compound, system, functional, remark, lowest eigenvalue of ε(0), principal static dielectric constant ε2 (ε1 ≤ ε2 ≤ ε3), ε_static (largest eigenvalue)
perovskite BaTiO3 with 1 In for Ti and 1 Nb for Ti in 8 formula units, "lowest arrangement found, stress-free, space group Cm, pseudocubic axes a ≤ b ≤ c, single domain at 0 K and fixed strain", LDA, "the same calculation in r2SCAN+rVV10 missed its lab check; the cell is polar, so this may be a frozen ferroelectric's response", 33.4, 82.5, 98.1